DFT results

| Compound | Space group | System | Method | Remark | Formation energy with Fermi level at valence band top (charge +2) [eV] | Formation energy with Fermi level at valence band top (charge -3) [eV] | Formation energy with Fermi level in mid gap [eV] |
|---|---|---|---|---|---|---|---|
| α-aluminium trifluoride | R-3c, #167 | manganese interstitial defect, best-case growth conditions for incorporation, μ_Mn = 0 eV with the elemental standard state as zero | r2SCAN with HSE06 band edges | a lower state may be missing; an unsure finite-size correction; not checked against measurements | -9.90 | 37.01 | 0.61 |